{"formula": "CuIn5", "sg": "P4/mmm, No. 123", "xc": "vdW-DF3-opt1", "volume [Å³ per atom]": 23.1}